r2SCAN meta-GGA predicts that Mn2NiSn (space group F-43m) has a calculated density of 8.04 g/cm^3, an energy above the convex hull of competing phases of 59 meV/atom, a cohesive energy of 3.71 eV atom⁻¹ and a total density of states (TDOS) at EF of 0.57 per eV per atom.

r2SCAN+U gives MgMnTc₂O₆ (space group R3) a calculated density of 5.60 g/cm^3 and an energy above the convex hull of competing phases of 15 meV/atom.

r2SCAN meta-GGA predicts that GaSiO2 (space group P1) has a calculated density of 3.26 g/cm^3, an energy above the convex hull of competing phases of 58 meV/atom, a cohesive energy of 5.50 eV atom⁻¹ and a total density of states (TDOS) at EF of 0.07 per eV per atom.

r2SCAN+U+rVV10 predicts that NiFeHfO₅ (space group Pca2₁) has a calculated density of 7.14 g/cm^3 and an energy above the convex hull of competing phases of 66 meV/atom.

r2SCAN+rVV10 gives Y₃AlSb₄ (space group Amm2) a calculated density of 5.36 g/cm^3, an energy above the convex hull of competing phases of 171 meV/atom, a cohesive energy of 4.44 eV atom⁻¹ and a total density of states (TDOS) at EF of 0.22 per eV per atom.

r2SCAN meta-GGA predicts that LiAl₂PN₄ (space group I4̄2m) has a calculated density of 3.13 g/cm^3 and a cohesive energy of 5.21 eV atom⁻¹.

r2SCAN meta-GGA predicts that Ni₁₂Ga₇GeAs₄ (space group P6̄m2) has a calculated density of 7.76 g/cm^3, an energy above the convex hull of competing phases of 41 meV/atom, a cohesive energy of 4.12 eV atom⁻¹ and a total density of states (TDOS) at EF of 0.33 per eV per atom.

r2SCAN meta-GGA gives TaV₂C₂ (space group C2/m) a calculated density of 9.18 g/cm^3, an energy above the convex hull of competing phases of 27 meV/atom, a cohesive energy of 7.14 eV atom⁻¹ and a total density of states (TDOS) at EF of 0.42 per eV per atom.

r2SCAN meta-GGA predicts that Mn5Pd3 (space group Cmmm) has a calculated density of 8.41 g/cm^3, an energy above the convex hull of competing phases of 35 meV/atom, a cohesive energy of 3.93 eV atom⁻¹ and a total density of states (TDOS) at EF of 0.29 per eV per atom.

r2SCAN+U gives FeTiO₃F (space group P2₁) a calculated density of 4.37 g/cm^3 and an energy above the convex hull of competing phases of 16 meV/atom. As measured, FeTiO3F (rutile, P42/mnm) has a density of 4.39 g/cm³ (X-ray density, X-ray cell).

r2SCAN meta-GGA gives NbRuIn2Sn3 (space group Cmce) a calculated density of 8.19 g/cm^3, an energy above the convex hull of competing phases of 63 meV/atom, a cohesive energy of 4.01 eV atom⁻¹ and a total density of states (TDOS) at EF of 0.31 per eV per atom.

r2SCAN+rVV10 predicts that RuPoBr6 (space group P-1) has a calculated density of 5.23 g/cm^3, an energy above the convex hull of competing phases of 31 meV/atom and a cohesive energy of 2.68 eV atom⁻¹.

r2SCAN meta-GGA gives HfTa₂N₄H₂ (space group P3̄m1) a calculated density of 11.14 g/cm^3, an energy above the convex hull of competing phases of 48 meV/atom and a cohesive energy of 6.26 eV atom⁻¹.

r2SCAN+rVV10 gives Mg2Be2ON2 (space group R-3m) a calculated density of 3.27 g/cm^3, an energy above the convex hull of competing phases of 3 meV/atom and a cohesive energy of 5.17 eV atom⁻¹.

r2SCAN meta-GGA gives Ta₄Ge (space group Cmmm) a calculated density of 15.22 g/cm^3, an energy above the convex hull of competing phases of 120 meV/atom, a cohesive energy of 7.29 eV atom⁻¹ and a total density of states (TDOS) at EF of 0.80 per eV per atom.

r2SCAN+rVV10 predicts that FeMoSi2N4F2 (space group Cm) has a calculated density of 4.68 g/cm^3, an energy above the convex hull of competing phases of 70 meV/atom and a cohesive energy of 5.62 eV atom⁻¹.

r2SCAN meta-GGA predicts that half-Heusler MnCoSb (space group F4̄3m) has a calculated density of 7.84 g/cm^3, an energy above the convex hull of competing phases of 48 meV/atom, a cohesive energy of 3.64 eV atom⁻¹ and a total density of states (TDOS) at EF of 0.68 per eV per atom.

r2SCAN meta-GGA gives V2NiSbPo (space group P-6m2) a calculated density of 8.48 g/cm^3, an energy above the convex hull of competing phases of 167 meV/atom, a cohesive energy of 3.85 eV atom⁻¹ and a total density of states (TDOS) at EF of 0.92 per eV per atom.

r2SCAN+rVV10 gives MgBeTe₂ (space group P3m1) a calculated density of 4.94 g/cm^3, an energy above the convex hull of competing phases of 41 meV/atom, a cohesive energy of 3.38 eV atom⁻¹ and a total density of states (TDOS) at EF of 0.04 per eV per atom.

r2SCAN meta-GGA gives scandium chromite (space group Pnma) a calculated density of 4.85 g/cm^3, an energy above the convex hull of competing phases of 22 meV/atom and a cohesive energy of 6.34 eV atom⁻¹.

DFT (PBEsol) predicts that CoPd2Zn3 (space group P4/mmm) has a calculated density of 10.08 g/cm^3, an energy above the convex hull of competing phases of 32 meV/atom and a total density of states (TDOS) at EF of 0.23 per eV per atom.

r2SCAN+D4 gives bismuth antimonide (space group Pnma) a calculated density of 8.08 g/cm^3, an energy above the convex hull of competing phases of 47 meV/atom and a total density of states (TDOS) at EF of 0.08 per eV per atom. Measurements on BiSb (R-3m) find a density of 8.392 g/cm³ (284.15 K, specific gravity of Bi-Sb alloy).

r2SCAN meta-GGA gives TiMoMnAl (space group F4̄3m) a calculated density of 6.25 g/cm^3, a cohesive energy of 4.47 eV atom⁻¹ and a total density of states (TDOS) at EF of 0.647 per eV per atom.

r2SCAN+rVV10 gives NaScTe₂ (space group R3̄m) a calculated density of 4.72 g/cm^3, an energy above the convex hull of competing phases of -95 meV/atom and a cohesive energy of 4.00 eV atom⁻¹.

r2SCAN+rVV10 gives Cr₃TeSe₂ (space group Cmcm) a calculated density of 5.97 g/cm^3, an energy above the convex hull of competing phases of 62 meV/atom, a cohesive energy of 3.74 eV atom⁻¹ and a total density of states (TDOS) at EF of 0.33 per eV per atom.

r2SCAN meta-GGA predicts that BaMgGe (space group P4/nmm) has a calculated density of 4.51 g/cm^3, an energy above the convex hull of competing phases of -102 meV/atom, a cohesive energy of 3.19 eV atom⁻¹ and a total density of states (TDOS) at EF of 0.08 per eV per atom. Experimentally, it has a density of 4.54 g/cm³ (anti-PbFCl type, directly measured density).

r2SCAN+rVV10 predicts that La₃MoS₆ (space group Pmc2₁) has a calculated density of 5.20 g/cm^3, an energy above the convex hull of competing phases of 52 meV/atom and a cohesive energy of 5.80 eV atom⁻¹.

r2SCAN+rVV10 gives Li₂MgAs₂ (space group P31m) a calculated density of 3.48 g/cm^3, an energy above the convex hull of competing phases of 184 meV/atom, a cohesive energy of 2.81 eV atom⁻¹ and a total density of states (TDOS) at EF of 0.13 per eV per atom.

r2SCAN meta-GGA gives Sr₂AlS₃ (space group P2/c) a calculated density of 3.14 g/cm^3, an energy above the convex hull of competing phases of 112 meV/atom and a cohesive energy of 4.59 eV atom⁻¹.

r2SCAN+U+rVV10 predicts that AgMnSbO4F2 (space group Immm) has a calculated density of 4.57 g/cm^3 and an energy above the convex hull of competing phases of 226 meV/atom.

r2SCAN meta-GGA gives LiInF₄ (space group P2/c) a calculated density of 4.78 g/cm^3 and a cohesive energy of 4.18 eV atom⁻¹.

r2SCAN+U predicts that Mn₇Ti₄O₁₈ (space group P3) has a calculated density of 4.54 g/cm^3 and an energy above the convex hull of competing phases of 110 meV/atom.